Calculated properties

[GGA-PBEsol] KTi2O3 (P-3m1, no. 164): average volume per atom = 11.2 Å3/atom
[r2SCAN+U] Ba2SrFe2O6 (I4/mmm): net magnetization = 0.00 μB/atom
[r2SCAN+U] dititanium trioxide (Ti2O3) (Fddd, no. 70): formation energy per atom = -3.07 eV atom⁻¹; vs measured: Ti2O3 (R-3c): formation enthalpy = -1520 kJ/mol (298 K)
[r²SCAN] Co2TaAl (P4/mmm, no. 123): average volume per atom = 13.1 Å3/atom
[r²SCAN] LaPd2Pb (Fm-3m, no. 225), (210) surface plane: vacuum work function = 3.20 eV
[r2SCAN+rVV10] La3CSb (Pm-3m, no. 221): shear modulus μ = 43 GPa, elastic modulus (E) = 106 GPa
[r²SCAN] Cr17FeSi36 (P4/mmm, no. 123): formation energy per atom = -0.25 eV atom⁻¹
[r²SCAN] Mg3In28CrN32 (P3m1, no. 156), (11-20) surface plane, nonmagnetic calculation: specific surface energy = 1.61 J m⁻²